{"compound": "hydroxylated (101) face of α-cristobalite SiO2 with 4.9 OH nm⁻² present as single silanols", "system": "band of the Si-O stretch of OH bonded to Hf and Si (mixed with the torsion of OH bonded to Si; 2 modes per cell) at the reacting site before the step Hf-O-H* + ZnEt2 → Hf-O-ZnEt* + C2H6 (earlier: HfCl4 binds at O-H and loses Cl as HCl, then H2O replaces the grafted group's Cl with OH, releasing HCl (three times)), 1.6 nm² surface cell", "method": "r²SCAN+rVV10", "remark": "such values missed their lab check in r2SCAN+rVV10", "intensity-weighted centroid of the harmonic frequencies [1/cm]": 843, "harmonic band position after H → D exchange [1/cm]": 734}